Calculated properties

- ordered WS1.75Te0.25 (P3m1), substitutional Sc impurity at the W site (site 4 of 4), 1 out of 12: PBE+D3(BJ) cell parameter a 3.232 Å, cell length c 24.43 Å, ⟨d⟩ from the doped site to its 6 NNs 2.517 Å, relative change in volume per atom 1.464 %
- VSi2 (Fddd), (001) surface, 8.3 Å film: DFT (PBEsol) density of states N(E) averaged over approximately E_F ± 0.2 eV 0.849 states/eV per atom
- B2 KBr, neutral H interstitial defect, K-rich limit, 32-atom supercell: DFT (PBEsol) formation enthalpy 2.40 eV
- Cu2WP2Cl2, nanosheet: PBEsol0 computed max. energy gap near E_F 2.280 eV, computed energy separation between the highest filled and lowest empty states 2.280 eV